Computed values

4-layer stack of H-MoTe2 in AbA CaC BcB CbC stacking, stacking written from the bottom layer up, anion sites capitalized
functional: optB86b-vdW
remark: not checked against measurements; sensitive to the choice of valence shells
interlayer E_bind (per interface): 25.30 meV/Å^2

bilayer of α-In2Se3-type In2Te3 (fourfold side up) on α-In2Se3-type In2Te3 (fourfold side down) sliding from AbBcA BcAaB to AbBcA CaBbC stacking, stacking written from the bottom layer up, anion sites capitalized
functional: optB86b-vdW
remark: not checked against measurements; a layer's own planes slip at some shifts, so it may keep its form only by symmetry; sensitive to the choice of valence shells
interlayer binding energy (in AbBcA BcAaB stacking): 22.52 meV/Å²

AbbA–BccB–CbbC–BccB-stacked 4L InSe, stacking written from the bottom layer up, anion sites capitalized
functional: optB86b-vdW
remark: not checked against measurements; sensitive to the choice of valence shells
interlayer E_bind (per interface): 18.61 meV/Å^2

5-layer WS2 with stacking sequence (AbA)(BcB)(CbC)(BcB)(CaC), stacking written from the bottom layer up, anion sites capitalized
functional: rev-vdW-DF2
remark: not checked against measurements; this method probably binds layers somewhat too strongly
interlayer E_bind (per interface): 22.71 meV/Å^2

MoSSe/MoSSe bilayer whose lower layer has its Se side up and upper layer its Se side down (S-Mo-Se then Se-Mo-S from the bottom), sliding from AbA BcB to AbA CaC, anion sites in capitals, lowest plane first, at a biaxial strain of -4%
functional: DFT-LDA
remark: not checked against measurements; the LDA lacks long-range dispersion
interlayer binding energy: 11.71 meV/Å^2

WSe2 (6L, AbA-BcB-AbA-BcB-CaC-AbA), stacking written from the bottom layer up, anion sites capitalized
functional: r2SCAN+rVV10
remark: not checked against measurements
interlayer E_bind (per interface): 21.92 meV/Å^2

bilayer of WSiGeN4 (N-Ge-N-W-N-Si-N from the bottom) on WSi2N4 sliding from AbBcBbA BaAcAaB to AbBcBbA CbBaBbC stacking, stacking sequence read from the bottom up, capital letters denote anions, lattice-matched by strain
functional: rev-vdW-DF2
remark: not checked against measurements; this method probably binds layers somewhat too strongly
interlayer binding energy (in AbBcBbA BaAcAaB stacking): 24.65 meV/Å²
sliding barrier (out of AbBcBbA BaAcAaB stacking): 36.33 meV per unit cell
sliding barrier per area (out of AbBcBbA BaAcAaB stacking): 4.877 meV/Å²
sliding barrier (out of AbBcBbA CbBaBbC stacking): 0.92 meV per unit cell

an antiparallel bilayer of H-WTe2 sliding from AbA BaB to AbA CbC stacking, sites lettered from the bottom, anions in capitals
functional: DFT-LDA
remark: not checked against measurements; the LDA lacks long-range dispersion
interlayer E_b (AbA BaB): 15.70 meV/Å^2

6-layer stack of BN in Ab Bc Ab Bc Ca Bc stacking, stacking written from the bottom layer up, anion sites capitalized
functional: r2SCAN+rVV10
remark: not checked against measurements
interlayer E_bind (per interface): 21.71 meV/Å^2

a bilayer of H-MoSTe (S-Mo-Te from the bottom) on H-MoSTe (Te-Mo-S from the bottom) sliding from AbA BcB to AbA CaC stacking, sites lettered from the bottom, anions in capitals
functional: rev-vdW-DF2
remark: not checked against measurements; sensitive to the choice of valence shells
interlayer binding energy: 23.26 meV/Å^2
activation energy for interlayer sliding: 19.40 meV per unit cell
lateral sliding barrier divided by the in-plane cell area: 2.005 meV/Å^2
maximum interlayer shear stress: 525 MPa

4-layer stack of WSi2N4 in AbBcBbA CaAbAaC AbBcBbA BcCaCcB stacking, stacking written from the bottom layer up, anion sites capitalized
functional: optB86b-vdW
remark: not checked against measurements; this method probably binds layers somewhat too strongly
interlayer E_bind (per interface): 27.57 meV/Å^2

HfSe2 monolayer on a polar CuInP2Se6 monolayer, polar layer strained into a √3×√3 on 1×1 coincidence cell at 30° rotation, its side without copper facing HfSe2 and its dipole pointing the opposite way
functional: rev-vdW-DF2
remark: not checked against measurements; sensitive to the choice of valence shells
interlayer binding energy: 18.94 meV/Å^2
vdW gap d_vdW (atomic plane to atomic plane): 3.090 angstrom

GaS monolayer on a polar CuGaP2Se6 monolayer, GaS on the polar layer's Cu-bearing face, √3×√3 on 1×1 cells twisted by 30°, polar layer strained to fit with its dipole pointing at the interface
functional: rev-vdW-DF2
remark: not checked against measurements; sensitive to the choice of valence shells
interlayer binding energy: 17.86 meV/Å^2
vdW gap d_vdW (atomic plane to atomic plane): 3.180 angstrom

a stack of MoSe2, WSe2 and MoSe2 (bottom to top) in AbA CaC AcA stacking, sites lettered from the bottom, anions in capitals, strained to a common lattice
functional: rev-vdW-DF2
remark: not checked against measurements; sensitive to the choice of valence shells
interlayer E_bind (per interface): 22.72 meV/Å^2

4-layer GaSe with AbbA CaaC AccA CbbC stacking, stacking written from the bottom layer up, anion sites capitalized
functional: rev-vdW-DF2
remark: not checked against measurements; sensitive to the choice of valence shells
interlayer E_bind (per interface): 15.58 meV/Å^2

5-layer MoS2 (AbA/CaC/BcB/CaC/AbA stacking), stacking written from the bottom layer up, anion sites capitalized
functional: rev-vdW-DF2
remark: not checked against measurements; this method probably binds layers somewhat too strongly
interlayer E_bind (per interface): 22.66 meV/Å^2

3-layer MoSe2 with AbA BcB AbA stacking, stacking written from the bottom layer up, anion sites capitalized
functional: optB86b-vdW
remark: not checked against measurements; sensitive to the choice of valence shells
interlayer E_bind (per interface): 24.95 meV/Å^2

anti-aligned CdCl2-on-ZrSe2 bilayer under in-plane interlayer translation from the AbC AcB to the AbC BaC registry, stacking sequence read from the bottom up, capital letters denote anions, lattice-matched by strain
functional: optB86b-vdW
remark: not checked against measurements; sensitive to the choice of valence shells
interlayer binding energy density in AbC AcB stacking: 17.96 meV/Å^2
barrier height for sliding out of AbC AcB stacking: 17.75 meV per unit cell
area-normalized sliding barrier from AbC AcB stacking: 1.433 meV/Å^2
barrier height for sliding out of AbC BaC stacking: 8.48 meV per unit cell
maximum lateral shear stress between the layers, starting from AbC AcB stacking: 302 MPa

GaS(1L)/Ga2Te3(1L) stack (polar Ga2Te3, α-In2Se3 prototype), √3×√3 polar layer rotated 30° and strained to the 2×2 GaS lattice, with its polarization and tetrahedrally coordinated side toward the overlayer
functional: rev-vdW-DF2
remark: not checked against measurements; sensitive to the choice of valence shells
interlayer binding energy: 12.64 meV/Å^2
vdW gap d_vdW (atomic plane to atomic plane): 3.590 angstrom

HfSSe-on-SnS2 bilayer, with the HfSSe layer ordered S-Hf-Se upward, going from AbC AbC to AbC BcA stacking by sliding, stacking sequence read from the bottom up, capital letters denote anions, lattice-matched by strain
functional: rev-vdW-DF2
remark: not checked against measurements; sensitive to the choice of valence shells
interlayer binding energy for AbC AbC stacking: 17.96 meV/Å^2
sliding barrier out of AbC AbC stacking: 24.39 meV per unit cell
sliding barrier per unit area out of AbC AbC stacking: 2.085 meV/Å^2
barrier to interlayer sliding from the AbC BcA stacking order: 6.70 meV per unit cell
peak shear stress τ_max, sliding from the AbC AbC stacking: 417 MPa

bilayer of BiTeCl (Te-Bi-Cl from the bottom) sliding from AbC AcB to AbC BaC stacking, stacking written from the bottom layer up, anion sites capitalized
functional: rev-vdW-DF2
remark: not checked against measurements; sensitive to the choice of valence shells
interlayer binding energy density in AbC BaC stacking: 13.81 meV/Å^2
barrier height for sliding out of AbC BaC stacking: 24.53 meV per unit cell
area-normalized sliding barrier from AbC BaC stacking: 1.568 meV/Å^2
barrier height for sliding out of AbC AcB stacking: 18.19 meV per unit cell
maximum lateral shear stress between the layers, starting from AbC BaC stacking: 319 MPa

a bilayer of ZrSSe (S-Zr-Se from the bottom) on SnS2 sliding from AbC AbC to AbC BcA stacking, sites lettered from the bottom, anions in capitals, strained to a common lattice
functional: optB86b-vdW
remark: not checked against measurements; sensitive to the choice of valence shells
interlayer binding energy for AbC AbC stacking: 21.13 meV/Å^2
sliding barrier out of AbC AbC stacking: 25.93 meV per unit cell
sliding barrier per unit area out of AbC AbC stacking: 2.201 meV/Å^2
barrier to interlayer sliding from the AbC BcA stacking order: 6.18 meV per unit cell
peak shear stress τ_max, sliding from the AbC AbC stacking: 433 MPa

monolayer GaSe-type InS on a polar α-In2Se3-type Ga2Se3 monolayer, InS in the GaSe structure on the sixfold side of the polar layer, whose dipole points away from it, 1×1 on 1×1 cells, polar layer strained to fit
functional: r2SCAN+rVV10
remark: not checked against measurements
interlayer binding energy: 15.73 meV/Å^2
vdW gap d_vdW (atomic plane to atomic plane): 3.070 angstrom
electrostatic potential jump across the slab, top minus bottom vacuum: -1.188 V
electron transfer from the polar layer to GaSe-type InS: -0.44 ×10¹² cm⁻²

bilayer of GaSe-type GaInS2 (S-Ga-In-S from the bottom) sliding from AbbA BccB to AbbA CaaC stacking, stacking written from the bottom layer up, anion sites capitalized
functional: DFT-LDA
remark: not checked against measurements; the LDA lacks long-range dispersion
interlayer binding energy (in AbbA BccB stacking): 9.28 meV/Å²